Computed values

* Sr2AgO3 (Immm), spin-orbit: if heavy: linear response in r2SCAN electron-phonon coupling constant λ 0.20
* Na4Cu2GeSbS2 (I4/mmm): r2SCAN meta-GGA ωp,mid/ωp,max (principal values) 1, total solar absorptance of a smooth, flat surface 49 %, visible light transmittance of a film 10 nm thick 70 %, plasmonic quality factor −ε1/ε2 at 633 nm 0.67, spectral reflectance at 633 nm 52 %, polarization-dependent reflectance difference (633 nm) 49 points
* Pd4Be7Si (P-3m1): r2SCAN meta-GGA total magnetic moment per atom 0.00 μB per atom
* MgZrNi4 (F-43m): r2SCAN, from the optical spectrum Drude plasma frequency 2.81 eV
* Ta4WRu (Cmmm): r2SCAN, from the Fermi surface mean plasma energy ħω_p 5.31 eV
* Sm2RhAg (Fm-3m), (111) face: r2SCAN meta-GGA E_surf 1.07 J/m^2
* HgGa2SiAs4 (I-42m): HSE06 hybrid DFT computed band gap 1.00 eV
* PbCuOTe (P4/nmm): r2SCAN meta-GGA bulk modulus 27 GPa
* HgPt2O6 (Pnnm): r2SCAN meta-GGA total magnetic moment per atom 0.00 μB per atom
* TaVO4 (Pmm2): r2SCAN+U E_form -2.94 eV/atom
* Eu2Ta4WMoS12 (Amm2): r2SCAN meta-GGA E_form -1.45 eV/atom
* Ba2SnSbO6 (P4/mmm): r2SCAN+rVV10, from the optical spectrum Drude plasma frequency 2.99 eV
* Tl2Ni2O7 (Fd-3m), temperature: 900, doping: 19: r2SCAN+U n-type complexity factor Nv*K* at 900 K and n = 10¹⁹ cm⁻³ 1.7, ratio of the maximum n-type power factor along the best axis to the worst-axis power factor at the same carrier concentration and 900 K 1.0, Nv*K* (p-type, 10¹⁹ cm⁻³, 900 K) 1.1, ratio of the maximum p-type power factor along the best axis to the worst-axis power factor at the same carrier concentration and 900 K 1.0
* NiZnAl4 (R-3m), (11-26) face, no spin: DFT (PBEsol) (remark: perhaps lowered by a distortion) E_surf 1.21 J/m^2
* Sn2GeRuS4 (P1): HSEsol total magnetic moment per atom 0.00 μB per atom
* HfMn6GaSn5 (P-6m2): r2SCAN meta-GGA computed band gap 0.00 eV
* Mg3B4O (R-3m): r2SCAN meta-GGA electrical resistivity of a square nanowire 8 nm wide at 300 K (r2SCAN) 18.4 μΩ-cm
* GaAl4Sb5 (I-4): r2SCAN meta-GGA V/N 29.3 Å³ per atom
* Lu2ZrO5 (Cmc21): r2SCAN, Reuss's bound at 300 K bulk modulus in the Reuss approximation at T = 300 K from the r2SCAN meta-GGA 153.4 GPa
* KBa2CrMo2O9 (P-3m1): SCAN V/N 12.5 Å³ per atom
* CoNi4Zn2Si8 (I-4m2): r2SCAN meta-GGA V/N 13.1 Å³ per atom
* Na3Sc3Zr2O6N2 (R-3m): r2SCAN+rVV10 computed band gap 0.00 eV
* Ba4YBi2TaO12 (P2/m), gap: HSE06, wavelength: 589, thickness: 500: r2SCAN meta-GGA computed Kane energy at the minimum direct band gap 0.63 eV
* LiMgCuSn (F-43m): r2SCAN meta-GGA E_form -0.14 eV/atom